Computed values

## reactant complex of the gas-phase oxidative addition Rh(C2H4)(acac) + SiH2Cl2 → Rh(SiH2Cl)(C2H4)(acac)Cl, singlet; acac: acetylacetonate
r2SCAN-D4//ωB97X-D3(BJ) results
remark: not checked against measurements
enthalpy at 298 K relative to the separated reactants: -200.1 kJ/mol

## Si0.5Ge0.5(100)-(2×1), with one H on each dimer atom, reaction Si-H* + AlMe3 → Si-AlMe2* + CH4 (ligand exchange on a hydrogen-ended surface), 1.22 nm² cell
transition-state theory on ωB97M-V//r2SCAN+rVV10 with a CCSD(T) cluster correction results
remark: not checked against measurements; one random arrangement of the alloy
log10 of the rate constant of crossing the barrier in s⁻¹ (from the adsorbed state, 300 °C): 1.8
log10 of the rate constant of crossing the barrier in s⁻¹ (from the adsorbed state, 400 °C): 3.4

## IrH(PF₃)₄(g) + 9/2 N₂O(g) → Ir(s) + 4 POF₃(g) + 9/2 N₂(g) + 1/2 H₂O(g)
rev-vdW-DF2 results
remark: this method missed its lab check, putting depositions too far uphill
electronic reaction energy: -11.53 eV
reaction free energy with each gas at 1 bar (200 °C): -14.08 eV
reaction free energy with each gas at 1 bar (300 °C): -14.56 eV
reaction free energy with each gas at 1 bar (400 °C): -15.04 eV

## amorphous Ga-Zn-O with Ga:Zn = 2:1, Ga atom (bonded to 4 O; 3.31 Å from the defect) at interstitial H (charge -1; as H on metal; nearest metals Ga at 1.6 Å, Ga at 2.1 Å, Ga at 2.9 Å, Zn at 3.1 Å and Zn at 3.2 Å)
r2SCAN results
remark: not checked against measurements; a learned potential made the glass; usually not the lowest form at this charge; includes a lasting rearrangement of the glass; without the cell's charged background, about 0.2 eV higher per unit of positive charge; with the core hole its sign may differ
initial-state Ga 1s binding-energy shift (relative to its element's mean in the defect-free film): -0.65 eV
initial-state Ga 1s binding-energy shift (relative to the same atom without the defect): -0.20 eV

## titanium-doped Hf₀.₅Zr₀.₅O₂ in the polar Pca2_1 phase, Ti on 6.25% of cation sites, 0% biaxial strain relative to the polar phase's (001) plane, lowest-energy orientation for this phase, one Hf₁₅Zr₁₅Ti₂O₆₄ SQS cell
r2SCAN+rVV10 results
remark: not checked against measurements
energy relative to the polar Pca21 film: 0.0 meV per formula unit

## single WSe₂ sheet on a polar monolayer Ga₂Se₃ substrate of the α-In₂Se₃ structure type, WSe₂ (2×2) rotated 30° on the six-coordinate face of the polar monolayer (√3×√3), the latter strained to match and polarized away from the interface
r2SCAN+rVV10 results
remark: not checked against measurements
interlayer binding energy: 15.74 meV/Å²
interlayer spacing between the facing atomic planes: 3.510 Å
electron transfer from the polar layer to WSe2: -2.01 ×10¹² cm⁻²

## trigonal tellurium (P3₁21, #152), Crᵢ center
r2SCAN+rVV10 results
distance from the Cr atom to its nearest neighbour, Te (charge +2): 2.71 Å
distance from the Cr atom to its nearest neighbour, Te (charge +1): 2.78 Å
distance from the Cr atom to its nearest neighbour, Te (charge 0): 2.64 Å

## a-WO₃ with 4.1 OH/nm² (W native oxide model), reaction O-H* + Hf(MeCp)2Me(OMe) → O-Hf(MeCp)2(OMe)* + CH4 (Hf(MeCp)2Me(OMe) = methoxo(methyl)bis(methylcyclopentadienyl)hafnium), surface cell area 1.46 nm²
r2SCAN+rVV10 results
remark: this method missed its lab check on barriers; an approximate top, which may be no true saddle; one patch of a glass that a learned potential made
activation barrier (from the adsorbed state): 0.62 eV
transition-state energy (relative to the separated reactants): -0.79 eV

## graphite(0001) slab, one impact of a neutral 5 eV Ar atom, target at 0 K, bombarded at 60° to the normal, line of incidence 1.42 and 1.17 Å from two C atoms in the top surface plane, when the incident particle experiences the largest force
r2SCAN molecular dynamics results
remark: one trajectory, not a mean
force on the projectile: 3.2 eV/Å
distance from the projectile to the nearest C atom: 2.60 Å
depth of the projectile (below the host's highest atom, negative above it): -2.25 Å

## orthorhombic palladium monosilicide, J ∥ [010] on (101), single crystal, Fuchs-Sondheimer-type diffuse surfaces with p = 0
r2SCAN + a Boltzmann size-effect model results
remark: not checked against measurements; its bulk resistivity comes from a calculation that missed its lab check
square-wire resistivity at 295 K (5 nm wide): 47.9 μΩ cm
square-wire resistivity at 295 K (10 nm wide): 32.2 μΩ cm
square-wire resistivity at 295 K (20 nm wide): 24.2 μΩ cm

## La,Ce-codoped t-ZrO₂ (P42/nmc) with 12.5% La and 6.25% Ce on the cation sublattice and 3.12% of O sites vacant for charge compensation, zero external stress, random alloy modelled by one Zr₂₆La₄Ce₂O₆₂ SQS
r2SCAN+rVV10 results
remark: not checked against measurements; the tetragonal cell is distorted, and is tetragonal only on average
mean optical permittivity: 5.12

## titanium(IV) carbide (TiC) (Fm-3m, #225), nickel diffusion via vacancies, occupying the C lattice site, associated with a missing C atom
RPBE on r2SCAN geometries results
remark: not checked against measurements; activation energies built on it missed their lab check
migration barrier (in all three dimensions): 2.06 eV
top of the highest hop in which the guest moves (above the lowest guest-vacancy pair): 0.26 eV

## hexagonal wurtzite GaN having Mg on 12.5% of its cation sites and compensating vacancies on 4.17% of its N sites, zero external stress, random alloy modelled by one Ga₄₂Mg₆N₄₆ SQS
r2SCAN+rVV10 results
remark: the same calculation in HSE06 missed its lab check
calculated band gap (counting any defect levels): 0.74 eV

## gas-phase dissociative ionization e⁻ + Si(vinyl)4 → Si(vinyl)3 + C2H3⁺ + 2 e⁻
CCSD(T)//ωB97X-D3(BJ) results
remark: not checked against measurements
thermochemical threshold energy at 0 K: 12.75 eV

## clean (0001) facet of Ru, reaction Ru(PhEt)(Et-chd) → Ru(PhEt)* + Et-chd* (Ru(PhEt)(Et-chd) = (1-ethyl-1,4-cyclohexadiene)(ethylbenzene)ruthenium) at a full inhibitor layer of acetylacetone (enol) (bound by Hacac → C5H7O2* + ½ H2; 2.5 per nm²), less one molecule per cell,, surface cell area 1.57 nm²
optB88-vdW//r2SCAN+rVV10 results
remark: not checked against measurements; from a constrained structure, not a true saddle; the inhibitors move aside, over an unknown barrier
transition-state energy (relative to the separated reactants): 1.51 eV
activation barrier (from the adsorbed state): 2.86 eV
shift of the transition-state energy by the inhibitor (inhibited less uninhibited surface, each at its best site): 3.33 eV

## gaseous TaCl2Br2, name: dibromodichlorotantalum
ωB97X-D3(BJ) results
zero-point energy: 0.112 eV
lowest harmonic wavenumber: 58 cm-1
highest harmonic wavenumber: 413 cm-1

## amorphous In-Ga oxide (In:Ga = 2:1), O atom (bonded to 3 In; 2.82 Å from the defect) at interstitial H (charge -1; as a hydroxyl; nearest metals Ga at 2.4 Å, In at 2.7 Å, In at 2.8 Å, In at 2.8 Å and In at 3.2 Å)
HSE06 on r2SCAN geometries results
remark: such values missed their lab check; a learned potential made the glass; it may ionize in a larger cell; metals trap two of the electrons, and in HSE06 such forms are almost never as stable as charge +1
quadrupole coupling C_Q of ¹⁷O: 3.51 MHz

## Hf₀.₅Zr₀.₅O₂ (polar orthorhombic Pca2₁) doped with Ga on 18.8% of the cation sublattice and charge-balanced by vacancies on 4.69% of O sites, zero external stress, random alloy modelled by one Hf₁₃Zr₁₃Ga₆O₆₁ SQS
r2SCAN+rVV10 results
mean static permittivity (at fixed strain): 22.6
static permittivity along the long axis a (at fixed strain): 20.5
static permittivity along b (at fixed strain): 23.6
static permittivity along the polar axis c (at fixed strain): 23.6

## amorphous InGaZnO₄ with a low mass density of 4.75 g cm⁻³, O atom (bonded to 2 In, 1 Ga and 1 Zn; 3.52 Å from the defect) at interstitial H (charge +1; as a hydroxyl; nearest metals Ga at 2.5 Å, In at 2.8 Å, In at 2.9 Å, In at 3.0 Å and In at 3.0 Å)
LAK on r2SCAN geometries results
remark: such values missed their lab check; a learned potential made the glass; includes a lasting rearrangement of the glass
quadrupole coupling C_Q of ¹⁷O: -1.08 MHz

## hydroxylated (101) face of α-cristobalite SiO₂ with 4.9 OH nm⁻² present as single silanols, band of the bend of OH bonded to Mo (one mode per cell) at the reacting site after the step O-MoCl4* + H2O + H2O → O-MoCl3(OH)* + HCl + H2O (earlier: MoCl5 binds at O-H and loses Cl as HCl), 1.6 nm² surface cell
rev-vdW-DF2 results
remark: such values missed their lab check in r2SCAN+rVV10; the product may have lower forms
harmonic wavenumber: 818 cm-1

## solid Al2(C4H7O3)2(Me)4 (C4H7O3 has SMILES COC(=O)C(C)[O-]), molecular crystal, space group P21/c, Z = 2 in the primitive cell, hypothetical structure based on the Ga analogue
r2SCAN-D4//rev-vdW-DF2 results
remark: the same calculation in rev-vdW-DF2 missed its lab check on differences between like compounds; melting and decomposition are ignored; this method overstates metal-organics' vapor pressures, on average over tenfold
log10 of the vapor pressure in Pa (25 °C): -3.8
log10 of the vapor pressure in Pa (100 °C): 0.9
log10 of the vapor pressure in Pa (150 °C): 3.0
log10 of the vapor pressure in Pa (200 °C): 4.7
sublimation temperature at a vapor pressure of 1 Torr: 401 K

## zinc-blende carborundum, nearest-neighbor B_{C}–V_{C} pair, lowest-energy configuration for each charge state
r2SCAN results
remark: not checked against measurements
relaxation volume (charge -1, Fermi level at the valence band top): 2.9 Å³
relaxation volume (charge -1, Fermi level at the conduction band bottom): 3.3 Å³
slope of the formation energy with tensile biaxial strain in the (001) plane (charge -1, Fermi level at the valence band top, minimum over orientations): -191 meV/%
slope of the formation energy with tensile biaxial strain in the (001) plane (charge -1, Fermi level at the valence band top, maximum over orientations): 217 meV/%
slope of the formation energy with tensile strain under uniaxial stress along [110] (charge -1, Fermi level at the valence band top, minimum over orientations): -110 meV/%
slope of the formation energy with tensile strain under uniaxial stress along [110] (charge -1, Fermi level at the valence band top, maximum over orientations): 127 meV/%

## beta-trisilicon tetranitride (P6₃/m, #176), Cr_{Si} center, charge +1, spin 1/2, about Cs symmetry, nucleus: Cr with 4 N at 1.77 to 1.79 Å, part of the defect and with the most spin
HSE06 results
net spin on the atom (in its Voronoi cell): 1.182 electrons
net s spin on the atom (in its PAW sphere): 0.014 electrons
net p spin on the atom (in its PAW sphere): 0.008 electrons
net d spin on the atom (in its PAW sphere): 1.167 electrons

## amorphous phase of In-Ga-Zn-O with 1:3:2 cation stoichiometry, O atom (bonded to 1 In, 2 Ga and 1 Zn; 2.23 Å from the defect) at an O vacancy holding one H (charge -1; as H on metal; the missing O was bonded to 3 Ga and 1 Zn; nearest metals Ga at 2.0 Å, Ga at 2.2 Å, Ga at 2.4 Å, Zn at 2.4 Å and Ga at 3.0 Å)
r2SCAN results
remark: such values missed their lab check; a learned potential made the glass; it may ionize in a larger cell; metals trap two of the electrons, and in HSE06 such forms are almost never as stable as charge +1; includes a lasting rearrangement of the glass
quadrupole coupling C_Q of ¹⁷O: -2.83 MHz
field-gradient asymmetry η: 0.62

## O adatom on the Rh(111) surface with an initial CH₃C areal density of 6.0 nm⁻², supercell area of 1.01 nm²
RPBE//rev-vdW-DF2 results
remark: the same calculation in rev-vdW-DF2 missed its lab check on clean surfaces
formation energy (against H2O(g) and H2(g)): 0.97 eV
change in adsorption energy from the clean surface (positive if weaker): 0.36 eV

## cubic boron monoarsenide (F-43m, #216), Cuᵢ center, charge state +1
PBEsol (partly with r2SCAN force constants) + T-matrix results
remark: not checked against measurements
resonant phonon-scattering frequency: 3.1 THz

## the reaction Al(dmap)Cl2* → Al(dmap)Cl* + Cl* on Al/Ni-terminated NiAl(110), dmap: 1-dimethylamino-2-propoxide
optB88-vdW//rev-vdW-DF2 results
remark: this method puts whole depositions too far uphill; an adsorbate has partly split
reaction energy (each species adsorbed separately): 0.24 eV

## CH₂F₂ on clean W(110), molecular adsorption, coverage 0.88 nm⁻²
r2SCAN+rVV10 results
remark: this method missed its lab check
adsorption energy (negative if bound): -0.36 eV

## bare TiN(100), reaction Mo(PhEt)2 → C16H19Mo* + H* (by C-H scission, with the H going to the surface's N; Mo(PhEt)2 = bis(ethylbenzene)molybdenum), 1.16 nm² cell
rev-vdW-DF2//r2SCAN+rVV10 results
remark: not checked against measurements; a structure isn't fully relaxed
reaction energy (from the separated reactants to the adsorbed products): -0.07 eV

## first intermediate in the aqueous cleavage of the Si-O bond of Si(OH)F2-OSiH3 (a cluster model of SiO2) by water (helped by H2SO4), 3 further explicit waters, etchant at 1 mol/L, its parts already together, associative path; at this point: adduct
ωB97M-V/SMD//B3LYP-D4 results
Si-O Wiberg bond order (bond to the leaving group): 0.67
intrinsic atomic orbital charge on the central Si: 1.99 e
intrinsic atomic orbital charge on the leaving O: -1.02 e

## monoclinic hafnium(IV) oxide (P2₁/c, #14), nearest-neighbor Hᵢ–Nᵢ pair, lowest-energy configuration for each charge state
HSE06 results
remark: the pair may not be bound; the supercell may bias an open shell's anisotropy; not checked against measurements
transition level above the valence band top at a hydrostatic volume change of -1.5% (+3/+2): 1.811 eV
transition level above the valence band top at a hydrostatic volume change of +1.5% (+3/+2): 1.911 eV
transition level above the valence band top at -2% biaxial strain in the (001) plane (+3/+2): 1.936 eV
transition level above the valence band top at +2% biaxial strain in the (001) plane (+3/+2): 1.856 eV
transition level above the valence band top at -1% strain under uniaxial stress along [100] (+3/+2): 1.868 eV
transition level above the valence band top at +1% strain under uniaxial stress along [100] (+3/+2): 1.842 eV

## amorphous phase of In-Ga-Zn-O with 2:1:2 cation stoichiometry, In atom (with a share of the trapped electrons; neighbours O at 2.19, 2.29, 2.36 and 2.45 Å; nearest metal Zn at 2.55 Å; 2.69 Å from the defect) at interstitial H (charge -1; as a hydroxyl; nearest metals Zn at 2.5 Å, In at 2.7 Å, Ga at 2.7 Å, Ga at 2.9 Å and Ga at 3.0 Å)
r2SCAN ΔSCF results
remark: not checked against measurements; a learned potential made the glass; it may ionize in a larger cell; metals trap two of the electrons, and in HSE06 such forms are almost never as stable as charge +1; includes a lasting rearrangement of the glass; without the cell's charged background, about 0.2 eV higher per unit of positive charge
core-level In 3d binding-energy shift (relative to its element's mean in the defect-free film): -0.53 eV